Simulation summary

1. SiH₄ on fluorinated monoclinic HfO₂(1̄11) with 18.3 F/nm², coverage 0.76 per nm², intact: r²SCAN+rVV10 in VASP (remark: not checked against measurements; the surface is metastable, as it has a lower form) Ead (negative values indicate attraction to the surface) -0.33 eV
2. amorphous In-Ga-Zn oxide (In:Ga:Zn = 3:1:2), H atom (neighbours Zn at 1.67 Å (which has 3 O), In at 1.95 Å (5 O); nearest O at 2.77 and 2.81 Å) at an O vacancy holding one H (charge +1; as H on metal; the missing O was bonded to 2 In and 2 Zn; nearest metals Zn at 1.9 Å, In at 2.1 Å, In at 2.9 Å, Zn at 3.1 Å and Ga at 3.1 Å): DFT (r2SCAN) (remark: such values missed their lab check, which had only other elements; a learned potential made the glass) ²H quadrupole coupling C_Q (eQV_zz/h) 0.057 MHz, EFG tensor asymmetry 0.36
3. pristine TiN(100), Al atom (bonded to O and 2 C, and to N of the surface) of intact adsorbed AlMe2(OiPr), coverage 0.86 per nm²: r²SCAN ΔSCF on r²SCAN+rVV10 geometries (remark: not checked against measurements; the hole is probably overscreened in this small cell) core-level Al 2p3/2 binding-energy shift (relative to Al bonded to O and 2 C in gaseous AlMe2(OiPr), after adding the adsorbate-free surface's work function) -2.85 eV, final-state (screening) part of the Al 2p3/2 shift (relative to Al bonded to O and 2 C in gaseous AlMe2(OiPr), after adding the adsorbate-free surface's work function) -2.24 eV
4. amorphous InGaZnO₄ with a low mass density of 4.75 g cm⁻³, O atom (bonded to 2 In and 1 Ga; 2.89 Å from the defect) at an O vacancy (charge +2; the missing O was bonded to 2 In and 1 Zn; nearest metals In at 2.5 Å, Zn at 2.6 Å, In at 2.7 Å, Ga at 3.3 Å and Ga at 3.6 Å): DFT (r2SCAN) (remark: such values missed their lab check; a learned potential made the glass; the structure isn't a minimum in HSE06; includes a lasting rearrangement of the glass) ¹⁷O quadrupole coupling constant (C_Q) 6.96 MHz, EFG tensor asymmetry 0.60
5. gas-phase dissociative ionization e⁻ + Ti(vinyl)(OMe)3 → Ti(vinyl)(OMe)2⁺ (rearranged) + OCH3 + 2 e⁻: PBE0-D3(BJ)//ωB97X-D3(BJ) (remark: not checked against measurements) thermochemical threshold at 0 K 10.45 eV
6. Ir(C2H4)2Cp adsorbed on Al/Ir-terminated IrAl(110): detailed balance with unit sticking on r²SCAN+rVV10//rev-vdW-DF2 (remark: the same calculation in rev-vdW-DF2 missed its lab check on binding energies) lg(k_des/s⁻¹) at T = 200 °C 9.2, lg(k_des/s⁻¹) at T = 300 °C 10.6, lg(k_des/s⁻¹) at T = 400 °C 11.5
7. anatase TiO₂ with 1 Ti replaced by Sn in a supercell of 8 formula units, (101) film at 0% biaxial strain, space group P-42m: r²SCAN+rVV10 (remark: not checked against measurements) relative contribution of O orbitals to the VB edge 0.97, normalized projection of the CBM onto Ti atoms 0.98
8. amorphous SiO₂ with 4.1 OH per 100 Å² of surface, reaction O-H* + HfI4 → O-HfI3* + HI at a full inhibitor layer of trimethoxy(propyl)silane (bound by Si(nPr)(OMe)3 + H* → SiC5H13O2* + CH4O; 2.8 per nm²), less one molecule per cell,, 1.45 nm² cell, gas at 10 Pa: transition-state theory on rev-vdW-DF2//r²SCAN+rVV10 (remark: not checked against measurements; one patch of a glass that a learned potential made; the slab has a lower form; with estimated vibrations) log₁₀ of the net reaction rate per surface site (s⁻¹) at 150 °C, side reactions ignored 3.9, log₁₀ of the net reaction rate per surface site (s⁻¹) at 250 °C, side reactions ignored 3.6, log₁₀ of the net reaction rate per surface site (s⁻¹) at 350 °C, side reactions ignored 3.0
9. bare Ru(0001), reaction [C5H5N]* + Ru(PhEt)(Et-chd) → [C5H5N]Ru(PhEt)* + Et-chd (Ru(PhEt)(Et-chd) = (1-ethyl-1,4-cyclohexadiene)(ethylbenzene)ruthenium) at a full inhibitor layer of pyridine (bound by pyridine → pyridine*; 2.5 per nm²), less one molecule per cell,, 1.57 nm² cell: rev-vdW-DF2//r²SCAN+rVV10 (remark: not checked against measurements; a spectator ligand has slipped on or left its metal) ΔE_rxn (separated reactants → adsorbed products) -1.35 eV
10. Si(100)-(2×1), with one OH and one H on each dimer, and every OH on the same side of the row, reaction O-H* + O-Si(SiCl3)Cl2* → (O)2Si(SiCl3)Cl* + HCl (later ligand exchange; following O-H* + Si2Cl6 → O-Si(SiCl3)Cl2* + HCl; the grafted Si is bonded to one O of the surface; SiCl3 = trichlorosilyl), 1.18 nm² cell: r²SCAN+rVV10 (remark: not checked against measurements) ΔEr at the best site identified, products at infinite separation 0.48 eV
11. B solute at the Cu(111)∥bcc-Ta(110) CSL interface, most stable interstitial site, one solute atom per 0.78 nm², matched at 14:10 surface cells, rotated by 10.2°, Ta strained by 3.1% and -2.7%: DFT (r2SCAN) (remark: not checked against measurements; an idealized interface, with no sites tried inside the Ta) segregation energy with respect to the interstitial solute in bulk Cu (negative if bound) -1.88 eV
12. gaseous HfF2(NH3), name: amminedifluorohafnium: PBE0-D3(BJ)//ωB97X-D3(BJ) (remark: not checked against measurements; the spin-orbit correction may lower a closed shell slightly too much) VIE 6.25 eV, adiabatic ionisation energy 5.82 eV, electron affinity (vertical) 0.36 eV, AEA (anion consists of loosely bound fragments) 0.21 eV